Compound	Symmetry	Case	Method	Absorption edge at α = 10 μm⁻¹ [eV]	Reflectivity R(λ = 589 nm) [%]	589 nm refractive index	Extinction coefficient k at 589 nm	193 nm refractive index	Extinction coefficient k at 193 nm
Pd3ZnO6	Cmmm	-0.5% uniaxial strain along [010]	PBEsol	1.321	47.38	3.738	2.443	1.383	1.635